Compound  Symmetry  Case  Functional  Remark  Surface energy per unit area [J/m²]
ZnSiN2  R3m  (11-20) surface, 6.1 Å thick layer  PET-OMAD-S+D3(BJ) (machine-learned potential)  -  1.66
ZrTiSi2  Pmn21  (1 0 0) surface, 9.2 Å thick layer  DFT (PBE)  doubtful: it includes the strain energy of another functional's geometry  1.83
Os2P2NCl  Pc  (0 1 0) surface, 5.6 Å thick layer  DFT (PBE)  doubtful: it includes the strain energy of another functional's geometry  0.21
orthorhombic NiGe  Pnma  (100) surface, 10.8 Å film  DFT (PBE)  -  1.70
Ni2CuSn  Ama2  (1 0 0) surface, 4.2 Å thick layer  DFT (PBEsol)  -  1.37
CoNiGeSi  P21  (1 0 0) surface, 9.1 Å thick layer  DFT (PBE)  -  0.86
InGaNSb  P3m1  (11-20) surface, 3.9 Å thick layer  PBE+D4  -  0.41
TiMoSi2  P21/m  (0 1 0) surface, 4.0 Å thick layer  DFT (PBEsol)  -  2.12